First-principles data

| Crystal | System | Functional | Remark | Core-level Hf 4f7/2 binding energy (from the vacuum level of the adsorbate-free surface, calibrated to one measured line) [eV] |
|---|---|---|---|---|
| monoclinic HfO2(-111) hydroxylated to 2.3 bridged and 2.3 terminal OH groups/nm² | Hf atom (in C11H13Hf; bonded to 11 C, and to O of the surface) of the adsorbed product of the step O-H* + HfCp2Me2 → O-Hf(C5H5)2Me* + CH4, adsorbed at an areal density of 0.76/nm² | r2SCAN ΔSCF on r2SCAN+rVV10 geometries | its lab check passed, but had no case like this; its calibration, in a metal, may not carry over; the product may have lower forms; less sure for a transition metal in a compound | 20.67 |
| dried non-crystalline SiO2 with strained, surface-exposed Si and free OH at an areal density of 1.4 nm⁻² | Hf atom (bonded to O and 11 C, and to O of the surface) of intact adsorbed Hf(MeCp)2Me(OMe), adsorbed at an areal density of 0.69/nm² | HSE06 ΔSCF on r2SCAN+rVV10 geometries | its lab check passed, but had no case like this; one small patch, and a learned potential made the glass; the surface is metastable, as it has a lower form; its calibration, in a metal, may not carry over; less sure for a transition metal in a compound | 21.19 |